According to PET-OMat-S (machine-learned potential), PtCuGe2 (space group Pnnm, orthorhombic) has a bulk modulus of 125 GPa. According to PBE+D3(BJ), In2Ga2SSe3 (space group P3m1, trigonal) has a bulk modulus of 29 GPa. In the lab, Nb (Im-3m) shows a bulk modulus of 170.2 GPa (bcc). According to GGA-PBE, bcc niobium metal has a bulk modulus of 171 GPa. According to PET-OMat-S (machine-learned potential), TaCr4C5 (space group R-3m, rhombohedral) has a bulk modulus of 227 GPa. At the PET-OMat-S (machine-learned potential) level, CuO (copper(II) oxide) (space group P63mc, hexagonal) shows a bulk modulus of 136 GPa. According to PBE+D3(BJ), 1T-HfSe2 (space group P-3m1) has a bulk modulus of 36 GPa. At the PET-OMAD-S (machine-learned potential) level, PbSi2N4 (space group P21/m, monoclinic) shows a bulk modulus of 170 GPa. According to SevenNet-l3i5 (machine-learned potential), GaB3P2Sb2 (space group R3m) has a bulk modulus of 97 GPa. According to SevenNet-0 (machine-learned potential), Mg2SnSiO6 (space group R3, rhombohedral) has a bulk modulus of 158 GPa. According to SevenNet-l3i5 (machine-learned potential), CoNi3Al8 (space group P4/mmm, tetragonal) has a bulk modulus of 107 GPa. At the LDA level, Pb4ICl7 (space group Pm) shows a bulk modulus of 34 GPa. According to r²SCAN, ordered In0.5Al0.5P (space group P-4m2, tetragonal) (in the GaAlP2 lattice) has a bulk modulus of 126 GPa. According to GGA-PBEsol, Au2HgSiTe4 (space group I-42m) has a bulk modulus of 55 GPa. According to GGA-PBEsol, ordered Ta0.5Nb0.5P (space group Imm2, orthorhombic) has a bulk modulus of 211 GPa. According to PBE+D3(BJ), PbSnCl6 (space group R3) has a bulk modulus of 12 GPa. At the MACE-MPA-0 (machine-learned potential) level, GeSiC2 (space group P3m1) shows a bulk modulus of 183 GPa. According to PET-OMat-S (machine-learned potential), In5GaP6 (space group Pm, monoclinic) has a bulk modulus of 61 GPa. At the PET-OMat-S (machine-learned potential) level, MnFePtNi9 (space group P3m1, trigonal) shows a bulk modulus of 190 GPa. At the SevenNet-l3i5 (machine-learned potential) level, Ru3Sb (space group Pm-3m, cubic) shows a bulk modulus of 254 GPa. When Pd (Fm-3m) is measured, the bulk modulus is 180.8 GPa (298 K, isothermal). At the r2SCAN+rVV10 level, fcc palladium shows a bulk modulus of 196 GPa. According to GGA-PBEsol, TiMoN2 (space group P4/mmm, tetragonal) has a bulk modulus of 332 GPa. At the PET-OMat-S (machine-learned potential) level, TaSiC2 (space group P63mc, hexagonal) shows a bulk modulus of 190 GPa. At the LDA level, GeZnTe2 (space group R-3m) shows a bulk modulus of 63 GPa. According to PET-OMat-S (machine-learned potential), In2GaPAs2 (space group Imm2, orthorhombic) has a bulk modulus of 54 GPa. According to MACE-MPA-0 (machine-learned potential), W3Ag (space group R-3m, rhombohedral) has a bulk modulus of 254 GPa. At the MACE-MPA-0 (machine-learned potential) level, In3B2P2As3 (space group R3m, rhombohedral) shows a bulk modulus of 69 GPa. Measurements on TiH2 (phase not stated) find a bulk modulus of 142 GPa. At the PET-MAD-S 1.6 (machine-learned potential) level, cubic titanium dihydride (remark: doubtful: the cell is unstable against strain in DFT) shows a bulk modulus of 116 GPa. According to PET-OMat-S (machine-learned potential), Li2Ni3Ga (space group R-3m, rhombohedral) has a bulk modulus of 96 GPa. In experiments on Ni (Fm-3m), the bulk modulus is 190 GPa (fcc). According to CHGNet 0.3.0 (machine-learned potential), Ni (nickel) (space group Fm-3m, cubic) has a bulk modulus of 216 GPa. At the GGA-PBEsol level, YP (space group P63/mmc) shows a bulk modulus of 70 GPa. According to MACE-MPA-0 (machine-learned potential), Ge2Si3C3Sn2 (space group R3m, rhombohedral) has a bulk modulus of 75 GPa. According to GFN1-xTB (tight binding), CuPt-ordered In0.5Ga0.5P has a bulk modulus of 71 GPa.